Calculated properties

According to r2SCAN+rVV10, a shorted MIM capacitor with a wurtzite AlN(0001) dielectric and V(111) electrodes (8 cation planes thick, bcc V strained to fit the film, abrupt single-domain model, planes counted from the interface that the polarization points away from) (remark: not checked against measurements; an electrode reconstructed) has a density of states at the Fermi level in cation plane 7 of 0.0035 per eV per cation and a density of states at the Fermi level in cation plane 8 of 0.022 per eV per cation.
At the r2SCAN on r2SCAN+rVV10 geometries level, the reaction Si-O + HBr → Si-Br + H-O of one molecule with one Si-O bond in amorphous SiO2 with one OH group to six Si (modelled as Si36O75H6) (at one 1.59 Å bond picked as typical, with the attacked Si bonded to 4 O, and the leaving O to 2 Si at an angle of 172° to the bond) (remark: not checked against measurements; the glass is a bond-switching model) shows an energy of the molecule beside the bond before it reacts (relative to the free gas and the empty glass) of 0.82 eV.
At the r2SCAN ΔSCF on r2SCAN+rVV10 geometries level, a surface Hf atom (bonded to 6 O, and to O of the adsorbate; 1.9 Å below the adsorbate-free surface's top heavy atom) beside intact adsorbed RuO4 on hydroxyl-covered m-HfO₂(1̄11) with terminal OH at 2.3/nm², bridging OH at 2.3/nm² and H₂O at 2.3/nm² (coverage 0.76 per nm²) (remark: its lab check passed, but had no case like this; its calibration, in a metal, may not carry over; a bond of the surface opens; less sure for a transition metal in a compound) shows a core-level Hf 4f7/2 binding energy (from the vacuum level of the adsorbate-free surface, calibrated to one measured line) of 20.95 eV.
At the HSE06 hybrid DFT level, an Y-for-Ge substitution adjacent to a vacant O site in alpha-quartz GeO₂ (in its lowest form at each charge) (remark: not checked against measurements) shows a lowest principal value of the elastic dipole (positive if it expands the crystal) (charge +1, Fermi level at the valence band top) of -1.5 eV, a middle principal value of the elastic dipole (positive if it expands the crystal) (charge +1, Fermi level at the valence band top) of 0.7 eV and a highest principal value of the elastic dipole (positive if it expands the crystal) (charge +1, Fermi level at the valence band top) of 3.9 eV.
At the binary-encounter-Bethe (BEB) theory on G0W0 levels//ωB97X-D3(BJ) level, gaseous PCl2(OSiMe3) (name: dichloro(trimethylsiloxy)phosphine) (remark: not checked against measurements) shows an electron-impact ionization rate coefficient (Maxwellian electrons, kT = 2 eV) of 4.5e-16 m³/s, an electron-impact ionization rate coefficient (Maxwellian electrons, kT = 3 eV) of 4.2e-15 m³/s, an electron-impact ionization rate coefficient (Maxwellian electrons, kT = 5 eV) of 3e-14 m³/s and an electron-impact ionization rate coefficient (Maxwellian electrons, kT = 10 eV) of 1.7e-13 m³/s.
At the r2SCAN meta-GGA level, a Ga atom (bonded to 4 O; 3.88 Å from the defect) at an O vacancy (charge +2; the missing O was bonded to 2 In and 1 Ga; nearest metals In at 2.3 Å, In at 2.4 Å, Ga at 3.3 Å, In at 3.4 Å and In at 3.6 Å) in amorphous indium gallium oxide with an atomic In:Ga ratio of 1:1 (remark: such values missed their lab check; a learned potential made the glass) shows a quadrupole coupling C_Q of ⁷¹Ga of -17.2 MHz and a field-gradient asymmetry η of 0.87.
According to a mean-field microkinetic model on r2SCAN+rVV10//rev-vdW-DF2 (worse than guessing on published processes), thermal ALD of CoSi onto the (100) surface of CoSi, Co/Si-terminated, from cobaltocene, Si₂Cl₆ and H₂ in sequence (doses: 10 Pa for 2 s then 100 Pa for 10 s then 100 Pa for 10 s, with 5 s purges) (remark: this model missed its lab check; growth from the precursor alone may be false; the model has no sink for the precursor's carbon, so any that stays limits growth; some by-products' volatility is assumed; the slab's lower magnetic state isn't used; no growth of CoSi; that may be false, as this functional puts deposition too far uphill; the amount may depend on the film's assumed reach; not yet steady) has a net Co growth per cycle (100 °C) of 0.00 atoms/nm² and a net Si growth per cycle (100 °C) of 0.018 atoms/nm².
At the RPBE on r2SCAN+rVV10 geometries level, a shorted MIM capacitor with a wurtzite Al₀.₈₆B₀.₁₄N(0001) dielectric and W(111) electrodes (8 cation planes thick, ordered alloy with zigzag chains of the rarer cation, bcc W strained to fit the film, abrupt single-domain model) (remark: the same calculation in HSE06 missed its lab check) shows an electron barrier (interface that the polarization points away from) of 2.61 eV, an electron barrier (interface that the polarization points toward) of 1.98 eV, a hole barrier (interface that the polarization points away from) of 1.87 eV and a hole barrier (interface that the polarization points toward) of 2.50 eV.
At the r2SCAN+rVV10 on rev-vdW-DF2 geometries level, an ordered monolayer of the sulfonic acid C8H18O3S (R-SO3H → RSO3* + ½ H2, R = octyl) on bare TiN(100) (remark: this kind of calculation missed its lab check) shows a packing density with the lowest energy per molecule (out of 3.2, 3.74 and 4.48) of 3.20 molecules/nm².
According to HSE06 on r2SCAN geometries, a Ga atom (bonded to 4 O; 3.74 Å from the defect) at interstitial H (charge -1; as H on metal; nearest metals Ga at 1.5 Å, Zn at 2.3 Å, Ga at 3.1 Å, Ga at 3.2 Å and Ga at 3.2 Å) in amorphous multicomponent oxide with In, Ga and Zn cations in a mole ratio of 1:2:1 (remark: such values missed their lab check; a learned potential made the glass; usually not the lowest form at this charge) has a quadrupole coupling C_Q of ⁷¹Ga of -22.4 MHz.
According to r2SCAN ΔSCF on r2SCAN+rVV10 geometries, a C atom (in CH3Al; bonded to 3 H and Al) of the adsorbed product of the step O-H* + O-AlMe2* → (O)2AlMe* + CH4 (earlier: AlMe3 monomer binds at O-H and loses Me as CH4) on (0001) face of hexagonal-phase La₂O₃ after hydroxylation, with OH at an areal density of 10.0 nm⁻² (coverage 0.83 per nm²) (remark: not checked against measurements; one of several forms of this termination; the surface is metastable, as it has a lower form; the product may have lower forms; a little less sure, as it converged slowly) has a core-level C 1s binding-energy shift (relative to C bonded to 3 H and Al in gaseous AlMe3) of -2.18 eV and a final-state (screening) part of the C 1s shift (relative to C bonded to 3 H and Al in gaseous AlMe3) of -0.87 eV.
At the DFT (PBEsol) level, the band of the Si-O stretch of OH bonded to Si (mixed with the motion of the slab's own bonds; bend of OH bonded to Si; 7 modes per cell) at the reacting site after the step O-H* + RuCpEt(CO)2 → O-Ru(C5H5)(CO)2* + C2H6 on α-cristobalite SiO2(101) with 4.9 single silanols per nm² (1.6 nm² cell) (remark: such values missed their lab check in r2SCAN+rVV10; the product may have lower forms) shows a harmonic wavenumber (intensity-weighted mean) of 904 cm-1.
At the r2SCAN molecular dynamics level, the recoil ejection of W from the surface of O-modified W(110) (1.2 O nm⁻² added to the bare surface) (kick along the outward normal to the W atom, which has 10 W-W and 1 W-O bonds to the surface and lies 1.16 Å below the highest atom, 0.85 nm² cell at 0 K, one trajectory after a recoil of 11.45 eV) shows a gain in potential energy (at 15.86 fs) of 1.26 eV, a gain in potential energy (at 33.25 fs) of 2.95 eV, a gain in potential energy (at 51.25 fs) of 4.53 eV, a gain in potential energy (at 69.25 fs) of 5.76 eV, a gain in potential energy (at 93.25 fs) of 7.40 eV and a gain in potential energy (at 120.25 fs) of 8.85 eV.
According to LAK on r2SCAN geometries, a Ga atom (bonded to 4 O; 2.90 Å from the defect) at an O vacancy holding two H (charge 0; as two H on metals; the missing O was bonded to 2 Ga and 1 Zn; nearest metals Ga at 1.7 Å, Ga at 1.9 Å, Zn at 2.0 Å, Ga at 3.0 Å and Ga at 3.2 Å) in amorphous gallium zinc oxide with an atomic Ga:Zn ratio of 5:1 (remark: such values missed their lab check; a learned potential made the glass) has a quadrupole coupling C_Q of ⁷¹Ga of -21.6 MHz.
According to r2SCAN+rVV10, a top Hf atom (originally bonded to 6 F) carrying 4 CF3COO (the surface has 4 F fewer) on HfF₄(100) facet (1.52 nm² cell) (remark: a state may be metastable) has a Bader charge of the Hf atom of 2.94 e, a total Bader charge of the ligands of -2.81 e, an outward displacement of the Hf atom of 0.13 Å, a length of the Hf atom's shortest bond to the surface of 2.03 Å and a number of the Hf atom's remaining bonds to the surface of 5.
According to HSE06 hybrid DFT, a La-for-Zr substitution adjacent to an Y-for-Zr substitution in monoclinic ZrO₂ (charge -1, spin 1/2, about C1 symmetry, nucleus: O with 1 Zr at 2.08 Å, 1 O at 2.14 Å, 1 Y at 2.17 Å and 1 La at 2.31 Å, with the most spin) (remark: this charge is never the stable one) has a principal ¹⁷O hyperfine value (smallest in size) of 32.8 MHz, a principal ¹⁷O hyperfine value (middle in size) of 34.0 MHz, a principal ¹⁷O hyperfine value (largest in size) of -230 MHz and a core-polarization part of the isotropic ¹⁷O hyperfine coupling of 75.7 MHz.
According to transition-state theory with Eckart tunneling on PBE0-D3(BJ)//ωB97X-D3(BJ), Rh(CH₂CHCH₂)₃ + CH₃CH₂OH → Rh(CH₂CHCH₂)₂(CH₃CH₂O) + CH₃CHCH₂ (gas-phase protonolysis) (remark: the same calculation in ωB97M-V missed its lab check on rates) has a log10 of the rate constant in cm³ molecule⁻¹ s⁻¹ (100 °C, high-pressure limit) of -22.1, a log10 of the rate constant in cm³ molecule⁻¹ s⁻¹ (200 °C, high-pressure limit) of -20.8, a log10 of the rate constant in cm³ molecule⁻¹ s⁻¹ (300 °C, high-pressure limit) of -19.8 and a log10 of the rate constant in cm³ molecule⁻¹ s⁻¹ (400 °C, high-pressure limit) of -19.2.
At the detailed balance with unit sticking on RPBE//rev-vdW-DF2 level, SiH₃OCH(CH₃)₂/C54-TiSi₂(131) (Si/Ti-terminated, axis convention a < b < c) (remark: the same calculation in rev-vdW-DF2 missed its lab check on binding energies; some starts fell apart, so it may be short-lived) shows a log10 of the desorption rate constant in s⁻¹ (200 °C) of 11.0, a log10 of the desorption rate constant in s⁻¹ (300 °C) of 12.2 and a log10 of the desorption rate constant in s⁻¹ (400 °C) of 13.1.
At the r2SCAN meta-GGA level, interstitial B in VC (Fm3̄m, no. 225) (most stable site, B next to 4 C and 4 V, B taken from B2H6 with release of H2) (remark: not checked against measurements; run without spin, though r2SCAN would give the crystal moments) shows a solution energy (without zero-point energy) of 1.90 eV and a solution energy (with zero-point energy) of 1.59 eV.
According to r2SCAN meta-GGA, an H atom (neighbours Zn at 1.73 Å (which has 3 O), Ga at 1.77 Å (4 O); nearest O at 2.51 and 2.59 Å) at an O vacancy holding two H (charge 0; as two H on metals; the missing O was bonded to 1 In, 1 Ga and 1 Zn; nearest metals Zn at 2.1 Å, Ga at 2.2 Å, In at 2.6 Å, Ga at 2.8 Å and Zn at 3.1 Å) in amorphous In-Ga-Zn oxide (In:Ga:Zn = 1:4:1) (remark: such values missed their lab check, which had only other elements; a learned potential made the glass) has a quadrupole coupling C_Q of ²H of 0.068 MHz and a field-gradient asymmetry η of 0.07.
According to RPBE//r2SCAN+rVV10, the reaction 1/2 I2(g) → I(surface) on bare InP(110) following iodine adsorption, 2.7 × 10¹⁴ cm⁻² I added (1.47 nm² cell) (remark: r2SCAN+rVV10 missed its lab check on metals; a rebuilt layer, which a real surface needn't reach) has a mean reaction energy (from zero up to this coverage) of -0.92 eV and a mean reaction energy (from 1.4 per nm² up to this coverage) of -1.14 eV.
At the HSE06 on r2SCAN geometries level, an O atom (bonded to 3 In at 2.05 to 2.21 Å) in glassy In₂O₃ (defect-free, quenched sample 7) (remark: such values missed their lab check; a learned potential made the glass) shows a quadrupole coupling C_Q of ¹⁷O of -5.48 MHz.
According to r2SCAN meta-GGA, a Si DB (O_3 back-bonds) with added S near the SiO₂/Si(110) interface (4.3 Å into the amorphous SiO2 from interface 2) (remark: one site in one model; a lower structure may be missing; the same calculation in HSE06 missed its lab check) has a transition level above valence band of Si (0/-1) of 0.31 eV.
According to PBEsol on rescaled r2SCAN geometries, a free-standing 0.57 nm diameter [100] nanowire of OsSi (Pm-3m) (6 atoms per repeat, as Os3Si3) (remark: functionals differ widely on its moments; its moments gain little, and may vanish with more k-points) has a largest atomic magnetic moment of 0.00 μB.